Calculated properties

## GdBaGe2 (space group Cmcm)
HSE12s results
electronic density of states near the Fermi level (within about 0.2 eV): 0.412 states/eV per atom
spin polarization near the Fermi level: 36.73 %
largest local magnetic moment (spin contribution): 7.212 μB

## ZrHfSi2O8 (space group P-42m)
HSE06 results
theoretical density: 6.187 g/cm^3
nearest-neighbor distance averaged over all atoms: 1.855 Å
unit cell dimension a: 4.656 Å
length of lattice vector c: 5.620 Å
avg. NN distance at the Si site (4 neighbors): 1.789 Å

## GaPt3Y4 (space group Pmm2), ε_biax = +1% in the (001) plane
r2SCAN results
electronic density of states near the Fermi level (within about 0.2 eV): 0.631 states/eV per atom
elastic strain energy: 1.705 meV per atom
⟨σ∥⟩ (tension positive): 1.214 GPa

## SbTeBr (space group P3m1)
LDA results
strong optical absorption onset E_onset at 10 μm⁻¹: 1.701 eV
589 nm reflectivity: 46.23 %
n at 589 nm: 4.870
k (589 nm): 1.331
n at 193 nm: 0.635
k (193 nm): 1.306